Crystal & System & Method & Remark & Result \\
\hline
amorphous InGaZnO4 with 6.9 OH per nm² & surface O atom (bonded to Ga, and to Si of the adsorbate; 0.4 Å above the adsorbate-free surface's top heavy atom) beside the adsorbed product of the step O-H* + Si2Cl6 → O-Si(SiCl3)Cl2* + HCl (SiCl3 = trichlorosilyl), coverage 0.86 per nm² & HSE06 ΔSCF on r²SCAN+rVV10 geometries & its lab check passed, but had no case like this; one small patch, and a learned potential made the glass; the surface is metastable, as it has a lower form; the product may have lower forms & O 1s core-level binding energy (CLBE, from the surface's pre-adsorption vacuum level, aligned to one measured peak) 536.48 eV; O 1s core-level shift with respect to the substrate line 1.94 eV \\
amorphous HfO2 with 6.7 OH groups/nm² & surface O atom (bonded to 2 H and Hf; donating an H bond to O; 1.1 Å below the adsorbate-free surface's top heavy atom) beside reacted MoOCl4 (split into Cl3MoO (on O) and Cl (on Hf)), surface concentration Γ = 0.84 nm⁻² & HSE06 ΔSCF on r²SCAN+rVV10 geometries & its lab check passed, but had no case like this; one small patch, and a learned potential made the glass; other products may be lower & O 1s core-level binding energy (CLBE, from the surface's pre-adsorption vacuum level, aligned to one measured peak) 538.44 eV; O 1s core-level shift with respect to the substrate line 4.09 eV \\
(101) surface of α-cristobalite SiO2 with a single-silanol density of 4.9 nm⁻² & O atom (in C6H17HfN2O2; bonded to H, O and Hf; donating an H bond to O) of the adsorbed product of the step O-Hf(NEtMe)3* + H2O2 → O-Hf(NEtMe)2(OOH)* + HNEtMe (earlier: Hf(NEtMe)4 binds at O-H and loses NEtMe as HNEtMe), surface concentration Γ = 0.61 nm⁻² & HSE06 ΔSCF on r²SCAN+rVV10 geometries & its lab check passed, but had no case like this; the product may have lower forms; less sure, as electrons probably drifted into a level that the hole pulls down & O 1s core-level binding energy (CLBE, from the surface's pre-adsorption vacuum level, aligned to one measured peak) 539.18 eV; O 1s core-level shift with respect to the substrate line 1.23 eV \\
H-covered Si(100)-p(2×1) with all dimers doubly occupied (one H per dimer Si) & O atom (in C6H15O3Si; bonded to C and Si; one of 3 alike) of the adsorbed product of the step Si-H* + Si(OEt)4 → Si-Si(OEt)3* + EtOH, surface concentration Γ = 0.85 nm⁻² & HSE06 ΔSCF on r²SCAN+rVV10 geometries & its lab check passed, but had no case like this; the product may have lower forms & O 1s core-level binding energy (CLBE, from the surface's pre-adsorption vacuum level, aligned to one measured peak) 536.53 eV \\
bare Co(0001) & O atom (bonded to Mo, and to Co of the surface) of intact adsorbed MoO2Cl2, coverage 1.19 per nm² & r²SCAN ΔSCF on r²SCAN+rVV10 geometries & its lab check passed, but had no case like this; partly dissociated, with a bond stretched by over 18%; at best metastable, as a reacted form is lower & binding energy of the O 1s photoemission line (zero at the Fermi level, calibrated using one measured line) 530.01 eV \\
pristine iridium (111) substrate & O atom (in O2; bonded to O, and to Ir of the surface) of reacted O3 (split into O2 (on Ir) and O (on Ir)), surface concentration Γ = 0.98 nm⁻² & RPBE ΔSCF on r²SCAN+rVV10 geometries & other products may be lower & binding energy of the O 1s photoemission line (zero at the Fermi level, calibrated using one measured line) 530.51 eV \\
gaseous pentaethoxotantalum (Ta(OEt)5) & O atom (bonded to C and Ta; one of 5 alike), isolated gas-phase molecule & HSE06 ΔSCF on r²SCAN+rVV10 geometries & its lab check passed, but lacked some of these elements & E_B(O 1s) (E_vac = 0, calibrated to one experimental line) 536.69 eV; ΔE_B(O 1s) relative to O bound to 2 H in H2O(g) -3.21 eV \\
gaseous nitric acid (HNO3) & O atom (bonded to H and N), isolated molecule & RPBE ΔSCF on r²SCAN+rVV10 geometries & - & E_B(O 1s) (E_vac = 0, calibrated to one experimental line) 540.98 eV; ΔE_B(O 1s) relative to O bound to 2 H in H2O(g) 1.08 eV \\
SiO2 on Si0.5Ge0.5(001) strained to Si & mean line of the regular O atoms inside the amorphous SiO2 in a stack & PBEsol ΔSCF on HSE06 geometries & one small model of the interface; the alloy is an ordered stand-in & energy separation between the O 1s core level and the Si0.5Ge0.5 VBM, after calibration to one experimental XPS peak 533.27 eV \\
bare TiN(100) & O atom (bonded to H and S, and to Ti of the surface) of intact adsorbed MeSO3H, coverage 0.86 per nm² & r²SCAN ΔSCF on r²SCAN+rVV10 geometries & its lab check passed, but had no case like this; at best metastable, as a reacted form is lower & binding energy of the O 1s photoemission line (zero at the Fermi level, calibrated using one measured line) 535.08 eV \\
Al2O3 (amorphous) on Ga2O3(-201) (β phase) & mean line of the regular O atoms inside the β-Ga2O3 in a stack & PBEsol ΔSCF on HSE06 geometries & one small model of the interface; the glass has partly ordered & core-level O 1s binding energy (from the valence band maximum of β-Ga2O3, calibrated to one measured line) 528.88 eV \\
(0001)-oriented hexagonal La2O3 with a hydroxylated surface carrying 10.0 OH sites per nm² & O atom (in CH3O3S; bonded to S; accepting an H bond from O) of the adsorbed product of the step OH* + MeSO3H → O3SMe* + H2O, surface concentration Γ = 0.83 nm⁻² & HSE06 ΔSCF on r²SCAN+rVV10 geometries & its lab check passed, but had no case like this; one of several forms of this termination; the surface is metastable, as it has a lower form; the product may have lower forms; a little less sure, as it converged slowly & O 1s core-level binding energy (CLBE, from the surface's pre-adsorption vacuum level, aligned to one measured peak) 536.11 eV \\
a-HfO2 between two TiN(001) contacts (5.2 extra O/nm²) & O atom (bonded to 2 Hf at 2.05 to 2.07 Å and 1 Ti at 2.13 Å; 2.4 Å from the defect's centre; 2.1 Å into the amorphous HfO2 from the electrode's outer plane) at interstitial O (1.5 Å into the amorphous HfO2 from the electrode's outer plane) in a stack & r²SCAN ΔSCF & atoms' shifts narrowly missed their lab check; one small model of the interface; the stack has a lower, rebuilt form; includes a wider rearrangement of the stack; atoms move off their sites; the oxide's binding energies are probably too high & oxygen 1s photoelectron binding energy E_b below the Fermi level, calibrated to one experimental reference line 529.53 eV \\
hydroxylated α-Al2O3(0001) slab carrying 15.3 bridging OH groups per square nanometer of surface & surface O atom (bonded to H and 2 Al, and to Hf of the adsorbate; donating 2 H bonds to O; level with the adsorbate-free surface's top heavy atom; O-Al 1.91 to 2.02 Å, O-adsorbate Hf 2.18 Å) beside the adsorbed product of the step O-H* + HfI4 → O-HfI3* + HI, surface concentration Γ = 0.73 nm⁻² & r²SCAN ΔSCF on r²SCAN+rVV10 geometries & its lab check passed, but had no case like this; the product may have lower forms & O 1s core-level binding energy (CLBE, from the surface's pre-adsorption vacuum level, aligned to one measured peak) 536.27 eV; O 1s core-level shift with respect to the substrate line 2.03 eV; initial-state part of BE(O 1s) − BE(substrate O 1s) 1.82 eV; relaxation contribution to the O 1s chemical shift with respect to the substrate peak 0.21 eV \\
orthorhombic Hf0.5Zr0.5O2 between TiN(111) electrodes with 5.6 more O per nm² & O atom (bonded to 1 B at 1.49 Å, 3 Hf at 2.17 to 2.27 Å and 1 Zr at 2.65 Å; bonded to the added B; 2.6 Å into the orthorhombic Hf0.5Zr0.5O2 from the electrode's outer plane that the polarization points towards) at interstitial B (1.6 Å into the orthorhombic Hf0.5Zr0.5O2 from the electrode's outer plane that the polarization points towards) in a stack & LAK ΔSCF on r²SCAN geometries & atoms' shifts narrowly missed their lab check; one small model of the interface; the oxide has a head-to-head domain wall; includes a wider rearrangement of the stack; atoms move off their sites; the oxide's binding energies are probably too high & oxygen 1s photoelectron binding energy E_b below the Fermi level, calibrated to one experimental reference line 532.04 eV \\
pristine aluminum (111) substrate & O atom (bonded to C) of intact adsorbed CO, surface concentration Γ = 0.91 nm⁻² & RPBE ΔSCF on r²SCAN+rVV10 geometries & its lab check passed, but had no case like this & binding energy of the O 1s photoemission line (zero at the Fermi level, calibrated using one measured line) 532.60 eV \\
clean MgO(100) slab & surface O atom (bonded to H and 5 Mg; donating 2 H bonds to O; 0.2 Å above the adsorbate-free surface's top heavy atom) beside reacted acetylacetone (enol) (split into C5H7O2 (on Mg) and H (on O)), surface concentration Γ = 0.71 nm⁻² & r²SCAN ΔSCF on r²SCAN+rVV10 geometries & other products may be lower & O 1s core-level binding energy (CLBE, from the surface's pre-adsorption vacuum level, aligned to one measured peak) 536.24 eV; O 1s core-level shift with respect to the substrate line 2.37 eV; initial-state part of BE(O 1s) − BE(substrate O 1s) 1.84 eV; relaxation contribution to the O 1s chemical shift with respect to the substrate peak 0.53 eV \\
OH-terminated m-ZrO2(001) (7.5 bridging OH nm⁻²) & surface O atom (bonded to 2 Zr; accepting an H bond from O; 0.3 Å below the surface's top heavy atom; one of 4 alike) & HSE06 ΔSCF on r²SCAN+rVV10 geometries & its lab check passed, but had no case like this & E_B(O 1s) (E_vac = 0, calibrated to one experimental line) 534.55 eV; O 1s core-level shift with respect to the substrate line -0.50 eV \\
W(001)/o-Hf0.5Zr0.5O2/W(001) capacitor & O atom (bonded to 2 Hf at 2.10 to 2.14 Å and 2 W at 2.17 Å; 1.5 Å into the orthorhombic Hf0.5Zr0.5O2 from the electrode's outer plane that the polarization points towards) in a stack & LAK ΔSCF on r²SCAN geometries & atoms' shifts narrowly missed their lab check; one small model of the interface; the oxide's binding energies are probably too high & oxygen 1s photoelectron binding energy E_b below the Fermi level, calibrated to one experimental reference line 531.04 eV \\
hydroxyl-covered wurtzite-type ZnO(0001) bearing 5.6 bridge-bonded OH groups per square nanometer & surface O atom (bonded to H and 2 Zn; accepting an H bond from O; 0.2 Å above the adsorbate-free surface's top heavy atom) beside reacted EtSH (split into C2H5S (on Zn) and H (on O)), surface concentration Γ = 0.92 nm⁻² & r²SCAN ΔSCF on r²SCAN+rVV10 geometries & its lab check passed, but had no case like this; the slab has an unscreened polarization field; the slab's own field lowers the top's lines by roughly 0.2 eV against the substrate's; other products may be lower & O 1s core-level binding energy (CLBE, from the surface's pre-adsorption vacuum level, aligned to one measured peak) 534.80 eV; O 1s core-level shift with respect to the substrate line 1.52 eV; initial-state part of BE(O 1s) − BE(substrate O 1s) 0.45 eV \\
pristine tungsten (110) substrate & O atom (bonded to H and C, and to W of the surface) of intact adsorbed HCOOH, surface concentration Γ = 0.88 nm⁻² & RPBE ΔSCF on r²SCAN+rVV10 geometries & its lab check passed, but had no case like this & binding energy of the O 1s photoemission line (zero at the Fermi level, calibrated using one measured line) 533.36 eV \\
amorphous HfO2 between Ru(0001) electrodes & O atom (bonded to 3 Hf at 2.02 to 2.15 Å; 1.6 Å from the defect's centre; 3.1 Å into the amorphous HfO2 from the electrode's outer plane) at an O vacancy (2.2 Å into the amorphous HfO2 from the electrode's outer plane) in a stack & PBEsol ΔSCF on r²SCAN geometries & atoms' shifts narrowly missed their lab check; one small model of the interface; the stack has a lower, rebuilt form; includes a wider rearrangement of the stack; the oxide's binding energies are probably too high & oxygen 1s photoelectron binding energy E_b below the Fermi level, calibrated to one experimental reference line 530.49 eV \\
bare (111) surface of cubic bixbyite In2O3 & surface O atom (bonded to In, and to Mo of the adsorbate; 1.0 Å above the adsorbate-free surface's top heavy atom) beside reacted MoO2Cl2 (split into ClMoO2 (on In and O) and Cl (on In)), surface concentration Γ = 0.56 nm⁻² & HSE06 ΔSCF on r²SCAN+rVV10 geometries & its lab check passed, but had no case like this; other products may be lower & O 1s core-level binding energy (CLBE, from the surface's pre-adsorption vacuum level, aligned to one measured peak) 536.53 eV; O 1s core-level shift with respect to the substrate line 1.63 eV \\
monoclinic HfO2(010) between W(110) electrodes with 5.6 more O per nm² & O atom (bonded to 4 Hf at 2.12 to 2.25 Å; 4.4 Å into the monoclinic HfO2(010) from the electrode's outer plane) in a stack & PBEsol ΔSCF on r²SCAN geometries & atoms' shifts narrowly missed their lab check; one small model of the interface; the oxide's binding energies are probably too high & oxygen 1s photoelectron binding energy E_b below the Fermi level, calibrated to one experimental reference line 531.52 eV \\